DFT results

PET-MAD-S 1.6 (machine-learned potential) predicts that SiGe in Amm2 (+2.4% (100) biaxial strain, out-of-plane dimension fixed) has an energy relative to the unstrained cell of 14.23 meV/atom and a mean in-plane stress, positive in tension of 4.165 GPa. vdW-DF-cx predicts that a nanosheet of HfTiS4 (biaxially strained in plane by +3%) has an energy relative to the unstrained cell of 19.62 meV/atom and a mean in-plane stress, positive in tension of 2.787 N/m. DFT-PBEsol gives Ga3AsP2O12 in C2 (+0.8% isotropic strain within the (001) plane) an energy relative to the unstrained cell of 0.112 meV/atom and a mean in-plane stress, positive in tension of 0.498 GPa. GFN1-xTB (tight binding) gives a nanosheet of NbPtS4 (biaxially strained in plane by +1.2%) an energy relative to the unstrained cell of 1.676 meV/atom and a mean in-plane stress, positive in tension of 0.674 N/m. DFT-PBEsol gives chalcopyrite CuInSe2 (-1% isotropic strain within the (001) plane) an energy relative to the unstrained cell of 0.988 meV/atom and a mean in-plane stress, positive in tension of -0.633 GPa. EAM (force field) gives Fe3Co2Ni in Cmmm (-0.75% biaxial strain in the (010) plane) (remark: doubtful: it relaxed to a cell whose proportions differ from the given one's by over 8%) an energy relative to the unstrained cell of 1.335 meV/atom and a mean in-plane stress, positive in tension of -2.546 GPa. PBE+D4 predicts that MgZnO2 in P-4m2 (-2% biaxial strain in the (001) plane) has an energy relative to the unstrained cell of 2.980 meV/atom and a mean in-plane stress, positive in tension of -1.958 GPa. EAM (force field) gives Ti in P6/mmm (-1.6% isotropic strain within the (11-20) plane) an energy relative to the unstrained cell of 5.400 meV/atom and a mean in-plane stress, positive in tension of -3.175 GPa. DFT-PBE predicts that vacancy-ordered double perovskite Cs2SnCl6 (-2% isotropic strain within the (001) plane) has an energy relative to the unstrained cell of 1.602 meV/atom and a mean in-plane stress, positive in tension of -0.311 GPa. DFT-PBE predicts that LiTaO3 in C2/c (-3% (100) biaxial strain, out-of-plane dimension fixed) has an energy relative to the unstrained cell of 12.98 meV/atom and a mean in-plane stress, positive in tension of -5.607 GPa. MACE-MPA-0 (machine-learned potential) predicts that MnFe2Pt2Co7 in Pmm2 (shear strain of +1.5% between the [100] and [010] directions) has an energy relative to the unstrained cell of 0.968 meV/atom and a shear stress of 1.688 GPa. SevenNet-l3i5 (machine-learned potential) predicts that TaIr3O8 in Cmmm (-1.5% [001] uniaxial strain) has an energy relative to the unstrained cell of 2.152 meV/atom and a uniaxial stress, positive in tension of -3.935 GPa. rev-vdW-DF2 gives wurtzite AlN (+3.6% (0001) biaxial strain, out-of-plane dimension fixed) an energy relative to the unstrained cell of 39.30 meV/atom and a mean in-plane stress, positive in tension of 15.30 GPa. r2SCAN+D3(BJ)-ATM gives rocksalt ZnO in Fm-3m (-0.5% isotropic strain within the (001) plane) an energy relative to the unstrained cell of 0.375 meV/atom and a mean in-plane stress, positive in tension of -1.253 GPa. PET-OMAD-S+D3(BJ) (machine-learned potential) predicts that Sr2IrVO6 in I4/m (+3% (110) biaxial strain, out-of-plane dimension fixed) has an energy relative to the unstrained cell of 27.62 meV/atom and a mean in-plane stress, positive in tension of 12.02 GPa. MACE-MPA-0 (machine-learned potential) predicts that In2TaVO8 in Amm2 (-1.2% [010] uniaxial strain) has an energy relative to the unstrained cell of 0.780 meV/atom and a uniaxial stress, positive in tension of -1.371 GPa.